Q: What does r2SCAN+rVV10 give for CuInI3Br (space group P1)?
A: The energy above hull is 23 meV/atom, the cohesive energy is 2.64 eV/atom, the density is 4.96 g/cm³ and the formation energy with spin-orbit coupling is -0.529 eV/atom.

Q: What does DFT-r2SCAN give for MnAl5 (space group P-62m)?
A: The plasma frequency is 4.10 eV, the rms Fermi velocity is 4.85 ×10⁵ m/s, the resistivity times mean free path is 15.4 ×10⁻¹⁶ Ω m², the lowest plasma frequency is 3.95 eV, the highest plasma frequency is 4.39 eV and the resistivity times mean free path along best axis is 12.7 ×10⁻¹⁶ Ω m².

Task: estimate the r2SCAN shifted to the HSE06 gap+SOC result for Ca2BiTaO6 (space group #148).
Answer: refractive index at 589 nm (across c) 2.34 and refractive index at 589 nm (along c) 2.31

Q: What does r2SCAN+rVV10 shifted to the HSE06 gap give for MnS6Br2 (space group C2/m)?
A: The refractive index at long wavelengths is 2.28, the electronic permittivity is 5.22, the refractive index at 589 nm is 2.41, the birefringence at long wavelengths is 0.312, the birefringence at 589 nm is 0.371 and the Abbe number is 13.

Q: What does DFT-r2SCAN give for MgHf4S8 (space group #12)?
A: The interband ε2 (0.5 eV) is 2.1, the interband ε2 (0.75 eV) is 0.62, the interband ε2 (1 eV) is 0.48, the interband ε2 (1.25 eV) is 0.24, the interband ε2 (1.5 eV) is 0.09 and the interband ε2 (2 eV) is 0.16.

Task: estimate the DFT-HSE06 result for RbBF4 (rubidium tetrafluoroborate) (space group #63).
Answer: calculated least direct gap 9.79 eV and calculated band gap with spin-orbit coupling 9.76 eV

Task: estimate the r2SCAN+U result for quadruple perovskite LuCu3Fe4O12.
Answer: energy of formation -1.54 eV per atom

Task: estimate the r2SCAN+rVV10 result for Li2Cu2HfTe4 (space group #12).
Answer: plasma frequency 1.10 eV, rms Fermi velocity 3.21 ×10⁵ m/s, resistivity times mean free path 137 ×10⁻¹⁶ Ω m², lowest plasma frequency 0.44 eV, highest plasma frequency 1.63 eV and resistivity times mean free path along best axis 66.5 ×10⁻¹⁶ Ω m²

Task: estimate the DFT-r2SCAN result for TaCuZn (space group #107).
Answer: permittivity at 633 nm (ε1) -1.9 and permittivity at 633 nm (ε2) 11

Q: What does DFT-r2SCAN give for ScNbB3 (space group #63) (remark: metallic, and in good metals electrons carry most of the heat)?
A: The bulk over shear modulus is 1.09, the longitudinal sound speed is 9.76 km/s, the transverse sound speed is 6.27 km/s, the mean sound speed is 6.88 km/s, the Debye temperature is 935 K and the minimum lattice thermal conductivity is 2.6 W/(m K).

Q: What does r2SCAN+rVV10 give for C23H28NO3P (space group #1)?
A: The electrons per atom (filled shells, C 2p) is 2.9, the band centre from the valence band top (filled shells, C 2p) is -4.68 eV, the electrons per atom (filled shells, H 1s) is 0.7, the band centre from the valence band top (filled shells, H 1s) is -5.13 eV, the electrons per atom (filled shells, P 3p) is 1.2 and the band centre from the valence band top (filled shells, P 3p) is -6.65 eV.

Q: What does DFT-r2SCAN give for Zn2PdO4 (space group P4122)?
A: The bulk over shear modulus is 2.94, the longitudinal sound speed is 6.28 km/s, the transverse sound speed is 3.04 km/s, the mean sound speed is 3.42 km/s, the Debye temperature is 458 K and the minimum lattice thermal conductivity is 1.4 W/(m K).

Q: What does r2SCAN+rVV10 give for C8H16Br2CuN8O2 (space group #14)?
A: The electron density of states mass is 16 m_e, the effective density of conduction states at 300 K is 1.6e+21 per cm³, the distance to the next conduction band of its spin is 0.00 eV, the distance to the conduction bottom of the other spin is 2.02 eV, the hole mass is 8.6 m_e and the hole density of states mass is 3.3 m_e.

Q: What does DFT-r2SCAN give for Ni2RhIr (space group #25)?
A: The states at the Fermi level per eV per atom of its element (Ni 3d) is 1.12, the states at the Fermi level per eV per atom of its element (Rh 4d) is 1.09 and the states at the Fermi level per eV per atom of its element (Ir 5d) is 1.04.

Task: estimate the DFT-HSE06 result for MnSO3·3H2O (space group #19).
Answer: sizes of the largest moments within atomic spheres (Mn) 4.28 μB

Q: What does DFT-r2SCAN give for TbPtSb (space group #216) (remark: 4f levels left out)?
A: The energy above hull is 0.0 meV/atom, the density is 11.04 g/cm³ and the formation energy with spin-orbit coupling is -1.356 eV/atom.